[rev-vdW-DF2] H in place of one Si atom 5.0 Å below the Si/Ti-terminated TiSi(210) surface, axes b < c < a, H sits at the side of the vacancy, whose formation is included: h_H above the clean-surface top atomic plane = -4.73 Å, off-site displacement of H = 1.04 Å, closest hydrogen–titanium contact distance = 1.87 Å, QTAIM charge of H = -0.60 e, largest atomic displacement in the host lattice = 0.21 Å